| formula | space group | theory | electron band mass [m₀] |
|---|---|---|---|
| K2Be2O3 | P21/c | DFT (r2SCAN) | 0.51 |